Formula, System, Functional, Remark, Result
F on O's site in amorphous Ga-Zn oxide (Ga:Zn = 1:1), "at an O site originally bonded to Ga at 1.92 Å, Ga at 1.96 Å, Zn at 2.00 Å, Zn at 2.21 Å, Fermi level at the conduction band minimum, against ½F2 and ½O2", hybrid DFT (HSE06), a learned potential made the glass; not checked against measurements; one site in one model, formation energy (charge -1) 0.39 eV
Sb on Si's site near the interface of SiO2 on the polar faces of 4H-SiC, "1.3 Å into the 4H-SiC from interface 2, the C face, (000-1), of 4H-SiC against SiO2, at a site bonded to 4 C, Fermi level at the VBM of 4H-SiC, against rhombohedral Sb and Si", HISS, one site in one model; includes a wider rearrangement of the stack; not converged with the cell's size; not checked against measurements, formation energy (charge -1) 7.02 eV
O_i point defect near the interface of a-HfO₂ on a-SiO₂, "6.0 Å into the amorphous HfO2 from interface 1, bonded to 2 O at charge +2, bonded to 3 Hf at charge -2, Fermi level at the VBM of amorphous HfO2, against O2 molecules", DFT (r2SCAN), one site in one model; not checked against measurements, formation energy (charge +2) -0.34 eV; formation energy (charge +1) 0.11 eV; formation energy (charge 0) 0.76 eV
adsorbed CH₃N(CH₂)CHCH on Co/Si-terminated CoSi₂(110), -, rev-vdW-DF2, this method missed its lab check, "formation energy (against CH4(g), NH3(g) and H2(g)) 3.52 eV"
F_i point defect near the interface of a-HfO₂ on a-InGa₃Zn₂O₈, "5.4 Å into the amorphous InGa3Zn2O8 from interface 1, bonded to 1 Ga at charge +1, bonded to 2 Zn at charge -1, Fermi level at the VBM of amorphous InGa3Zn2O8, against F2 molecules", HISS, one site in one model; includes a wider rearrangement of the stack; the defect moves or rebonds away from this site; not checked against measurements, formation energy (charge +1) -3.85 eV
CH₃CH(CH₃)NCHCHNC(CH₃)CH₃ on the Ni/Si-terminated NiSi(010) surface (b < a < c setting), -, optB88-vdW//rev-vdW-DF2, the same calculation in rev-vdW-DF2 missed its lab check, "formation energy (against CH4(g), NH3(g) and H2(g)) 5.17 eV"
CH₂* on Ir(100), -, rev-vdW-DF2, this method missed its lab check, formation energy (against CH4(g) and H2(g)) 0.33 eV
CH₃C(CH₂)CH₂ adsorbed on the Al/Cu-terminated (101) surface of θ-CuAl₂, -, optB88-vdW//rev-vdW-DF2, the same calculation in rev-vdW-DF2 missed its lab check; the surface itself rearranges, formation energy (against CH4(g) and H2(g)) 3.00 eV
Ni(CH₃C(O)CHC(CH₂)O)(ads) on NiAl(100) with outermost Al layer, -, optB88-vdW//rev-vdW-DF2, the same calculation in rev-vdW-DF2 missed its lab check, "formation energy (against Ni(s), CH4(g), H2O(g) and H2(g)) 1.28 eV"
interstitial H near the interfaces of the Si(110)/SiO₂/HfO₂ stack, "1.2 Å into the Si from interface 1, the upper (110) face of Si against SiO2, bonded to 1 O at charge +1, bonded to 1 Si at charge -1, Fermi level at the VBM of Si, against H2 molecules", DFT (r2SCAN), one site in one model; not checked against measurements, formation energy (charge 0) 0.99 eV
atomic C on mixed-terminated (Al/Co) CoAl(110) precovered with 14.3 Al/nm², 0.91 nm² cell, RPBE//rev-vdW-DF2, the same calculation in rev-vdW-DF2 missed its lab check on clean surfaces; the surface itself rearranges, formation energy (against CH4(g) and H2(g)) 1.93 eV; change in adsorption energy from the clean surface (positive if weaker) -0.02 eV
acac adsorbed on Al/Ru-terminated RuAl(110), acac: acetylacetonate, optB88-vdW//rev-vdW-DF2, the same calculation in rev-vdW-DF2 missed its lab check, "formation energy (against CH4(g), H2O(g) and H2(g)) 3.27 eV"
Zr(N(CH3)2)2Cp adsorbed on Al-terminated D023-ZrAl3(110), -, optB88-vdW//rev-vdW-DF2, the same calculation in rev-vdW-DF2 missed its lab check, "formation energy (against Zr(s), CH4(g), NH3(g) and H2(g)) 4.88 eV"
interstitial H near the interface of ZrO2/SiO2 on Si(001), "2.0 Å into the amorphous ZrO2 from interface 3, the second interface of SiO2 with ZrO2, bonded to 1 O at charge +1, bonded to 2 Zr at charge -1, Fermi level at the VBM of Si, against H2 molecules", HISS, one site in one model; not checked against measurements, formation energy (charge +1) -0.30 eV
SiCl2SiCl3 adsorbed on Si-terminated IrSi(011) (axes b < a < c) precovered with 10.2 P per nm², 1.57 nm² cell, RPBE//rev-vdW-DF2, the same calculation in rev-vdW-DF2 missed its lab check on clean surfaces; the surface itself rearranges; an adsorbed state may be short-lived, "formation energy (against HCl(g), SiH4(g) and H2(g)) -3.10 eV; change in adsorption energy from the clean surface (positive if weaker) 0.61 eV"
N replacing O near the interface of SiO₂ on the polar GaN surfaces, "2.3 Å into the amorphous SiO2 from interface 1, the Ga face, (0001), of GaN against SiO2, at a site bonded to 2 Si, Fermi level at the VBM of GaN, against N2 molecules and O2 molecules", DFT (r2SCAN), one site in one model; not checked against measurements, formation energy (charge +1) 5.38 eV; formation energy (charge 0) 5.17 eV; formation energy (charge -1) 6.50 eV
interstitial H in the Si₂N₂O/Si(001) interface region, "4.5 Å into the amorphous Si2N2O from interface 2, bonded to 1 N at charge +1, bonded to 1 N at charge -1, Fermi level at the VBM of Si, against H2 molecules", HISS, one site in one model; not checked against measurements, formation energy (charge 0) 2.72 eV
a-In₂O₃ with interstitial Cl, "at a site where it rests at charge -1 as a chloride ion, with Cl bonded to In at 2.46 Å, In at 2.93 Å, Fermi level at the conduction band minimum, against ½Cl2", DD-PBE0, a learned potential made the glass; not checked against measurements; one site in one model; includes a lasting rearrangement of the glass, formation energy (charge -1) -0.30 eV
interstitial O near the interface of Al2O3 on Al0.25Ga0.75N(0001), "3.8 Å into the amorphous Al2O3 from interface 1, the Ga face, (0001), of Al0.25Ga0.75N against Al2O3, bonded to 2 Al + 1 O at charge 0, bonded to 3 Al at charge -2, Fermi level at the VBM of Al0.25Ga0.75N, against O2 molecules", DFT (r2SCAN), one site in one model; not checked against measurements, formation energy (charge 0) 0.41 eV; formation energy (charge -1) 1.32 eV; formation energy (charge -2) 2.28 eV
V_O near the a-La₂O₃/a-HfO₂ interface, "1.3 Å into the amorphous HfO2 from interface 1, at a site bonded to 3 Hf + 1 La, Fermi level at the VBM of amorphous La2O3, against O2 molecules", HISS, one site in one model; a nearby site is lower; a lower state of another sort isn't counted; includes a wider rearrangement of the stack; not checked against measurements, formation energy (charge +1) 2.87 eV
B_i point defect near the interface of a-SiO₂ on a-InGaZnO₄, "0.6 Å into the amorphous SiO2 from interface 2, bonded to 3 O at charge +3, bonded to 3 O at charge +1, Fermi level at the VBM of amorphous InGaZnO4, against α-rhombohedral B", HISS, one site in one model; includes a wider rearrangement of the stack; the defect moves or rebonds away from this site; not converged with the cell's size; an unsure charge correction; not checked against measurements, formation energy (charge +3) -11.31 eV
acac adsorbed on Al-terminated Ni2Al3(10-11), acac: acetylacetonate, rev-vdW-DF2, this method missed its lab check, "formation energy (against CH4(g), H2O(g) and H2(g)) 2.10 eV"
O vacancy in amorphous In–Ga–Sn–O with a cation ratio In:Ga:Sn of 1:1:1, "mean over sites, Fermi level at the conduction band minimum, against ½O2", HSE06 (relaxed in HSE06), "a learned potential made the glass; not checked against measurements; some of its traps are shallow in r2SCAN, and may ionise in a larger cell", formation energy (charge 0) 3.09 eV
CH₃CHCHC* on Rh(100), -, optB88-vdW//rev-vdW-DF2, the same calculation in rev-vdW-DF2 missed its lab check, formation energy (against CH4(g) and H2(g)) 2.78 eV